Compound, Space group, Case, Functional, Remark, Result
Cu-In compound CuIn, P4/mmm, -, GGA-PBE, -, enthalpy of formation 0.14 eV per atom
calcium tantalum tin oxide Ca2TaSnO6, P4/mmm, -, r²SCAN, -, a 5.696 Å; c 4.015 Å; ρ_calc 6.065 g/cm³; ⟨d_NN⟩ 2.174 Å
niobium vanadium carbide NbVC2, R3m, -, PET-OMAD-S (machine-learned potential), -, lowest optical-branch frequency at the BZ center (negative for an imaginary mode) 134.4 cm^-1
barium strontium hafnium oxide BaSrHf2O6, Pmm2, "ε_[001] = +3.6%, uniaxial", GGA-PBE, -, maximum first-shell Ba–neighbour separation r_max 3.134 Å; avg. transverse strain ε_T -0.821 %
hafnium platinum sulfide HfPtS4, P2/m, -, optB88-vdW, -, electron band mass 0.43 m_0
SrMg2CO, P3m1, -, SevenNet-l3i5 (machine-learned potential), without LO-TO splitting, highest-frequency Γ mode without LO–TO splitting 555 cm^-1
potassium lanthanum tin selenide KLaSn2Se6, P4/mmm, using the KLaSn2S6 cell parameters, PW91, doubtful, density of states within about 0.2 eV of the Fermi energy 0.219 states/eV per atom
scandium aluminum nitride ScAlN2, P4/mmm, (110) plane strained biaxially by +0.8%, GW (G0W0@PBEsol), -, calculated E_g (direct) 1.849 eV
hcp elemental ruthenium, -, -, GGA-PBEsol, without LO-TO splitting, highest-frequency Γ mode without LO–TO splitting 266 cm^-1
cadmium manganese oxide CdMnO2, R-3m, -, LAK, not the ground state, maximum local spin moment 4.509 Bohr magnetons
HfZrI4Cl4, P2, on the lattice of HfZrBr4Cl4, GLLB-SC, doubtful, electron band mass 0.96 m_0
Al2NP, Pmc2_1, -, GGA-PBEsol, -, cell volume per atom 14.7 Å³/atom